Computed values

compound	system	functional	remark	result
OH-terminated α-cristobalite SiO2(101) (4.9 single silanols/nm²)	etch step (*O)SiF3 + HCl(g) → *OH + SiClF3(g) (HCl breaking the last Si-O back bond; once the site has reacted with 2 HF), A = 1.63 nm² per surface cell	ωB97M-V//r2SCAN+rVV10	not checked against measurements	adsorption energy E_ads prior to reaction, with negative values for exothermic adsorption -0.43 eV; reaction energy ΔE = E(separated products) − E(separated reactants) 0.51 eV; energy of reaction at the most favorable site found, from isolated reactants to desorbed products 0.42 eV; final-state energy before desorption, relative to the separated reactants 0.15 eV; product desorption energy 0.35 eV
Cl-terminated Si(001)-(2×1) with rebonded SB steps	reaction SiH3(g) + Cl* → SiH3Cl(g) (abstraction by a radical) at a surface Si atom that is rebonded to a step, lateral cell area of 4.73 nm²	HSE06-D3(BJ)//r2SCAN+rVV10	not checked against measurements; an electron probably moves on adsorption; its electronic state is in doubt; the surface has already gained unpaired spins	E_ads of the unreacted molecule (negative = bound) -0.86 eV